First-principles data

r2SCAN+rVV10 run on bilayer of WSSe (Se-W-S from the bottom) on WSSe (S-W-Se from the bottom) sliding from AbA BcB to AbA CaC stacking, 8 GPa out-of-plane compression, bottom-to-top site notation, anions capitalized (remark: not checked against measurements) finished: energy of a shear domain wall (Frenkel-Kontorova model) = 1.823 eV/nm, energy of a tensile domain wall (Frenkel-Kontorova model) = 2.895 eV/nm, width of a tensile domain wall (Frenkel-Kontorova model) = 3.62 nm
r2SCAN+rVV10 run on α-In2Se3-prototype In2S3 bilayer (top layer fourfold side down, bottom layer fourfold side up) sliding from AcBbA BcCaB to AcBbA CaAbC, with +4% biaxial strain applied, stacking notation starts at the bottom, capitals mark anions (remark: not checked against measurements) finished: energy of a shear domain wall (Frenkel-Kontorova model) = 0.765 eV/nm, energy of a tensile domain wall (Frenkel-Kontorova model) = 1.377 eV/nm, width of a tensile domain wall (Frenkel-Kontorova model) = 5.20 nm